Calculated properties

## *CHNH → *HCN + *H on RuAl(100) (Al-terminated)
rev-vdW-DF2 results
remark: a much lower path may exist
N-H distance in the transition state (breaking bond): 1.39 Å
magnitude of the transition state's imaginary frequency (rigid slab): 1250 cm-1
net Bader charge on the adsorbate in the transition state: -1.33 e
zero-point correction to the forward barrier: -0.20 eV

## the reaction Ta(N(CH3)2)4(NH)* → Ta(N(CH3)2)4N* + H* on N-terminated ε-TaN(10-11)
rev-vdW-DF2 results
N-H distance in the transition state (breaking bond): 1.41 Å
magnitude of the transition state's imaginary frequency (rigid slab): 1399 cm-1
net Bader charge on the adsorbate in the transition state: -1.14 e
zero-point correction to the forward barrier: -0.15 eV

## bond scission of adsorbed CH₂NH₂ that gives CH₂NH* and H* on iridium (111)
rev-vdW-DF2 results
N-H distance in the transition state (breaking bond): 1.61 Å
magnitude of the transition state's imaginary frequency (rigid slab): 926 cm-1
net Bader charge on the adsorbate in the transition state: -0.16 e
zero-point correction to the forward barrier: -0.24 eV

## the reaction CH3NH2* → CH3NH* + H* on Si-terminated TiSi(210) (axes b < c < a)
rev-vdW-DF2 results
N-H distance in the transition state (breaking bond): 1.54 Å
magnitude of the transition state's imaginary frequency (rigid slab): 880 cm-1
net Bader charge on the adsorbate in the transition state: -0.54 e
zero-point correction to the forward barrier: -0.23 eV

## splitting of chemisorbed CH₂NH into adsorbed CH₂N and a hydrogen adatom on Al-terminated θ-CuAl₂(001)
rev-vdW-DF2 results
N-H distance in the transition state (breaking bond): 1.56 Å
magnitude of the transition state's imaginary frequency (rigid slab): 1281 cm-1
net Bader charge on the adsorbate in the transition state: -2.17 e
zero-point correction to the forward barrier: -0.22 eV

## the reaction N2H4* + I* → NH2NH* + HI* on Mo(321)
rev-vdW-DF2 results
N-H distance in the transition state (breaking bond): 2.15 Å
H-I distance in the transition state (forming bond): 1.74 Å
magnitude of the transition state's imaginary frequency (rigid slab): 185 cm-1
net Bader charge on the adsorbate in the transition state: -0.53 e
zero-point correction to the forward barrier: -0.21 eV

## Ti(NH)Cl2* → TiNCl2* + H* on N/Ti-terminated TiN(100)
rev-vdW-DF2 results
N-H distance in the transition state (breaking bond): 1.36 Å
magnitude of the transition state's imaginary frequency (rigid slab): 1421 cm-1
net Bader charge on the adsorbate in the transition state: -0.46 e
zero-point correction to the forward barrier: -0.10 eV

## reaction Mo(N(CH3)2)2(NH)* → Mo(HN(CH3)2)(N(CH3)2)N* on Mo/N-terminated β-Mo2N(001)
rev-vdW-DF2 results
N-H distance in the transition state (breaking bond): 1.20 Å
N-H distance in the transition state (forming bond): 1.44 Å
magnitude of the transition state's imaginary frequency (rigid slab): 1249 cm-1
net Bader charge on the adsorbate in the transition state: -0.70 e
zero-point correction to the forward barrier: -0.14 eV

## surface reaction CH₃CH(CH₃)NH₂_ads → CH₃CH(CH₃)NH_ads + H_ads on NiSi(111), Ni/Si termination
rev-vdW-DF2 results
N-H distance in the transition state (breaking bond): 1.53 Å
magnitude of the transition state's imaginary frequency (rigid slab): 1103 cm-1
net Bader charge on the adsorbate in the transition state: -0.65 e
zero-point correction to the forward barrier: -0.22 eV

## surface reaction CH₂NH₂_ads → CH₂NH_ads + H_ads on IrAl(110), Al/Ir termination
rev-vdW-DF2 results
N-H distance in the transition state (breaking bond): 1.58 Å
magnitude of the transition state's imaginary frequency (rigid slab): 714 cm-1
net Bader charge on the adsorbate in the transition state: -0.68 e
zero-point correction to the forward barrier: -0.24 eV

## reaction NH* + O* → OH* + N* on Ru/Si-terminated CsCl-type RuSi(110)
rev-vdW-DF2 results
N-H distance in the transition state (breaking bond): 1.27 Å
H-O distance in the transition state (forming bond): 1.28 Å
magnitude of the transition state's imaginary frequency (rigid slab): 1417 cm-1
net Bader charge on the adsorbate in the transition state: -2.29 e
zero-point correction to the forward barrier: -0.14 eV

## *CHNH₂ → *CHNH + *H on Mo₃Si(110) (Si-terminated)
rev-vdW-DF2 results
N-H distance in the transition state (breaking bond): 1.54 Å
magnitude of the transition state's imaginary frequency (rigid slab): 1249 cm-1
net Bader charge on the adsorbate in the transition state: -1.26 e
zero-point correction to the forward barrier: -0.23 eV

## bond scission of adsorbed NHNH that gives NHN* and H* on platinum (111)
rev-vdW-DF2 results
N-H distance in the transition state (breaking bond): 1.36 Å
magnitude of the transition state's imaginary frequency (rigid slab): 1011 cm-1
net Bader charge on the adsorbate in the transition state: -0.15 e
zero-point correction to the forward barrier: -0.17 eV

## the reaction NH3* + F* → NH2* + HF* on Si-terminated C54-TiSi2(111)
rev-vdW-DF2 results
N-H distance in the transition state (breaking bond): 1.46 Å
H-F distance in the transition state (forming bond): 1.06 Å
magnitude of the transition state's imaginary frequency (rigid slab): 78 cm-1
net Bader charge on the adsorbate in the transition state: -0.80 e
zero-point correction to the forward barrier: -0.10 eV

## surface reaction CHNH₂_ads → CHNH_ads + H_ads on CoSi(100), Co/Si termination
rev-vdW-DF2 results
N-H distance in the transition state (breaking bond): 1.55 Å
magnitude of the transition state's imaginary frequency (rigid slab): 1042 cm-1
net Bader charge on the adsorbate in the transition state: -0.83 e
zero-point correction to the forward barrier: -0.23 eV

## bond scission of adsorbed NH₂ that gives NH* and H* on ruthenium (101̄1)
rev-vdW-DF2 results
N-H distance in the transition state (breaking bond): 1.40 Å
magnitude of the transition state's imaginary frequency (rigid slab): 1094 cm-1
net Bader charge on the adsorbate in the transition state: -0.50 e
zero-point correction to the forward barrier: -0.19 eV

## elementary step NH* + O* → OH* + N* on RhAl(110) with mixed Al/Rh termination
rev-vdW-DF2 results
N-H distance in the transition state (breaking bond): 1.49 Å
H-O distance in the transition state (forming bond): 1.16 Å
magnitude of the transition state's imaginary frequency (rigid slab): 1161 cm-1
net Bader charge on the adsorbate in the transition state: -2.20 e
zero-point correction to the forward barrier: -0.12 eV

## the reaction dmap* + NH3* → Hdmap* + NH2* on Cu(111), Hdmap: 1-dimethylamino-2-propanol, dmap: 1-dimethylamino-2-propoxide
rev-vdW-DF2 results
N-H distance in the transition state (breaking bond): 1.63 Å
O-H distance in the transition state (forming bond): 1.04 Å
magnitude of the transition state's imaginary frequency (rigid slab): 109 cm-1
net Bader charge on the adsorbate in the transition state: -0.48 e
zero-point correction to the forward barrier: -0.08 eV

## surface reaction Hf(NH₂)I₂_ads → Hf(NH)I₂_ads + H_ads on HfN(100), Hf/N termination
rev-vdW-DF2 results
remark: the program warned about an electronic state; the barrier may be too low, as DFT didn't follow the whole path
N-H distance in the transition state (breaking bond): 1.33 Å
magnitude of the transition state's imaginary frequency (rigid slab): 1302 cm-1
net Bader charge on the adsorbate in the transition state: -0.76 e
zero-point correction to the forward barrier: -0.17 eV

## surface reaction NH₂* → NH* + H* on the Si-terminated PtSi(011) surface (axes b < a < c)
rev-vdW-DF2 results
N-H distance in the transition state (breaking bond): 1.61 Å
magnitude of the transition state's imaginary frequency (rigid slab): 1295 cm-1
net Bader charge on the adsorbate in the transition state: -1.20 e
zero-point correction to the forward barrier: -0.18 eV

## the reaction CNH* → CN* + H* on Al-terminated Al3Ta(110)
rev-vdW-DF2 results
N-H distance in the transition state (breaking bond): 1.55 Å
magnitude of the transition state's imaginary frequency (rigid slab): 1066 cm-1
net Bader charge on the adsorbate in the transition state: -2.42 e
zero-point correction to the forward barrier: -0.18 eV

## the reaction Me-amd* + NH3* → HMe-amd* + NH2* on Rh(111), HMe-amd: N,N'-dimethylacetamidine, Me-amd: N,N'-dimethylacetamidinate
rev-vdW-DF2 results
N-H distance in the transition state (breaking bond): 1.42 Å
N-H distance in the transition state (forming bond): 1.21 Å
magnitude of the transition state's imaginary frequency (rigid slab): 894 cm-1
net Bader charge on the adsorbate in the transition state: -0.44 e
zero-point correction to the forward barrier: -0.14 eV

## NH* dissociation to H* and N* on the Co(0001) surface
rev-vdW-DF2 results
N-H distance in the transition state (breaking bond): 1.49 Å
magnitude of the transition state's imaginary frequency (rigid slab): 1100 cm-1
net Bader charge on the adsorbate in the transition state: -0.78 e
zero-point correction to the forward barrier: -0.16 eV

## surface reaction CNH* → CN* + H* on the Si-terminated MnP-type RhSi(011) surface (axes b < a < c)
rev-vdW-DF2 results
N-H distance in the transition state (breaking bond): 1.33 Å
magnitude of the transition state's imaginary frequency (rigid slab): 1008 cm-1
net Bader charge on the adsorbate in the transition state: -0.60 e
zero-point correction to the forward barrier: -0.22 eV